Calculated properties

We ran vdW-DF-cx on monoclinic Ti2Cl3I3 in #6 (uniaxially strained by +2.25% along [010], zero transverse strain) and found that its net moment is 0.00 μB per atom. We ran DFT-PBEsol on yavapaiite-type BaMoP2O8 (uniaxially strained by +2% along [001], zero transverse strain) and found that its net moment is 0.17 μB per atom. When NbMoO5 in Amm2 is calculated with LAK, the net moment is 0.13 μB per atom. When orthorhombic ZnGeCrO4 in #62 is calculated with PBE+U, the net moment is 0.57 μB per atom. We ran DFT-PBEsol on cubic BaSrFeBiO6 in #216 (uniaxial strain ε = +1% along [110]) (remark: not the ground state) and found that its net moment is 0.30 μB per atom. When orthorhombic Fe7Pt in #65 is calculated with DFT-PBEsol, the net moment is 2.31 μB per atom. We ran DFT-PBE on rhombohedral SbInNi2O6 in #146 and found that its net moment is 0.00 μB per atom. We ran PBE+D3(BJ) on NiPS3 in C2/m (+2% uniaxial strain along [100]) (remark: not the ground state) and found that its net moment is 0.38 μB per atom. When orthorhombic MnFeCoPd in #38 (under biaxial strain of -3% in the (001) plane) is calculated with DFT-PBE, the net moment is 2.14 μB per atom. When cubic Mg2Re2O7 in #227 is calculated with DFT-PBEsol, the net moment is 0.27 μB per atom. We ran PBE+U on RbMnTa2O7 in Pmc21 and found that its net moment is 0.36 μB per atom. We ran DFT (r2SCAN) on monoclinic AgCuCr2O4 in #12 and found that its net moment is 0.75 μB per atom. We ran DFT (r2SCAN) on trigonal CoAu2InBi in #156 and found that its net moment is 0.41 μB per atom. We ran MS2 on tetragonal Na2Mn2PAs in #99 and found that its net moment is 0.00 μB per atom. When tetragonal Mn6RuPdN2 in #123 is calculated with DFT (r2SCAN), the net moment is 2.31 μB per atom. When trigonal TiVS2Se2 in #156 is calculated with PBE+D3(BJ), the net moment is 0.14 μB per atom. When cubic Cu2CoGa in #225 is calculated with DFT-PBE, the net moment is 0.16 μB per atom. When Rb2CoSe2 in Ibam (on the lattice of Cs2CoSe2) is calculated with DFT-PBE, the net moment is 0.60 μB per atom. When orthorhombic Mn2Co2N in #65 is calculated with DFT (r2SCAN), the net moment is 1.65 μB per atom. When tetragonal Fe2RhCo in #123 is calculated with DFT-PBEsol, the net moment is 2.14 μB per atom. We ran DFT-PBEsol on CsMnCl3 in R-3m (+3% uniaxial strain along [1-100]) (remark: not the ground state) and found that its net moment is 1.00 μB per atom. When a sheet of Hf2V2S3Se5 is calculated with DFT (LDA), the net moment is 0.13 μB per atom. When cubic NaLaRuTaO6 in #216 is calculated with revTPSS, the net moment is 0.10 μB per atom. We ran DFT (LDA) on CaCu5-type ThNi5 (under biaxial strain of -0.75% in the (0001) plane) and found that its net moment is 0.10 μB per atom.